Computed values

With HSEsol, we obtain for a nanosheet of hexagonal boron nitride (2-layer) a CBM depth below vacuum of 0.97 eV. In the lab, BN (cubic, F-43m) shows an electron affinity of -0.3 eV.
Calculations on the (010) facet of monoclinic TiWO$_5$ [Cm, #8] (3.8 Å thick layer) with DFT-PBEsol yield a CBM depth below vacuum of 4.26 eV.
Calculations on a nanosheet of orthorhombic astatine [Cmce, #64] (1-layer) with PBEsol+D3(BJ) yield a CBM depth below vacuum of 5.08 eV.
Calculations on the (11-20) facet of trigonal Ge$_3$Si$_2$C [P3m1, #156] (9.3 Å thick layer) with BEEF-vdW yield a CBM depth below vacuum of 4.71 eV.
Calculations on the (010) facet of orthorhombic In$_3$Al$_2$As$_4$Sb [Imm2, #44] (8.5 Å thick layer) with DFT-PBEsol yield a CBM depth below vacuum of 4.08 eV.
Calculations on the (110) facet of tetragonal Pb$_3$SnSe$_3$Te [P4mm, #99] (15.7 Å thick layer) with DFT-HSE06 yield a CBM depth below vacuum of 3.74 eV.
With HISS, we obtain for a sheet of Cu2ZrS3 [P21/m] (3 layers) a CBM depth below vacuum of 4.47 eV.
Calculations on the (100) facet of tetragonal KNaLaNbO$_5$ [P4/nmm, #129] (5.8 Å thick layer) with DFT-PBEsol yield a CBM depth below vacuum of 2.13 eV.
With DFT-HSE06, we obtain for the (11-20) facet of NiAs-type barium oxide [P6$_3$/mmc, #194] (7.5 Å thick layer) a CBM depth below vacuum of 0.59 eV. Experiment gives BaO (Fm-3m) an electron affinity of 1.3 eV.
Calculations on the (100) facet of tetragonal Cd$_2$SnGeP$_4$ [I-4, #82] (8.7 Å thick layer) with DFT-r2SCAN yield a CBM depth below vacuum of 4.16 eV.
Calculations on the (100) surface of CsH2I [Pmmn] (10.8 Å film) with DFT-HSE06 yield a CBM depth below vacuum of 1.01 eV.
With DFT-HSE06, we obtain for a nanosheet of Mg$_2$Al$_2$S$_2$Se$_3$ a CBM depth below vacuum of 2.83 eV.
With DFT-r2SCAN, we obtain for the (101) surface of Hg2SiS4 [I-42m] (10.1 Å film) a CBM depth below vacuum of 4.39 eV.
With rMS-RPBEl, we obtain for the (11-20) facet of trigonal CsNaPH [P3m1, #156] (20.3 Å thick layer) a CBM depth below vacuum of 1.35 eV.
Calculations on the (100) surface of Cs2NiH4 [I4/mmm] (12.2 Å film) with DFT-r2SCAN yield a CBM depth below vacuum of 1.53 eV.
With rev-vdW-DF2, we obtain for the (110) facet of monoclinic LaCN$_2$F [P2$_1$/m, #11] (9.4 Å thick layer) a CBM depth below vacuum of 2.42 eV.
With HSE03, we obtain for the (110) facet of monoclinic strontium pyroniobate [C2/m, #12] (16.9 Å thick layer) a CBM depth below vacuum of 1.78 eV.
With rVV10, we obtain for the (11-20) surface of LiSrP [P63/mmc] (8.7 Å film) a CBM depth below vacuum of 2.66 eV.
Calculations on the (110) facet of cubic LiZrRhSn [F-43m, #216] (4.5 Å thick layer) with DFT-r2SCAN yield a CBM depth below vacuum of 2.81 eV.
Calculations on the (001) facet of pyrite sodium superoxide (10.9 Å thick layer) with r2SCAN+D4 yield a CBM depth below vacuum of 3.28 eV.
Calculations on the (010) surface of B5P2AsSb2 [Imm2] (3.4 Å film) with HISS yield a CBM depth below vacuum of 3.82 eV.
Calculations on the (110) facet of tetragonal Pb$_4$SnS$_5$ [I4/m, #87] (6.6 Å thick layer) with DFT-r2SCAN yield a CBM depth below vacuum of 3.10 eV.
With HISS, we obtain for the (11-20) facet of rhombohedral potassium hexafluoroarsenate [R-3m, #166] (15.0 Å thick layer) a CBM depth below vacuum of 2.85 eV.
Calculations on a sheet of LaHCl2 [R3m] (3 layers) with optB88-vdW yield a CBM depth below vacuum of 3.64 eV.